triclinic zirconium tin oxide Zr₅Sn₁₃O₃₆ (P1̄, #2); r2SCAN; hydrogenic donor ionization energy E_D: 27.57 meV; orbit radius of a donor electron in the hydrogenic model: 17.1 angstrom; static relative permittivity ε_r screening a point charge: 15.1
orthorhombic lutetium nickel silicide Lu₂NiSi (Amm2, #38); PBE; net magnetic moment μ: 0.00 μB/atom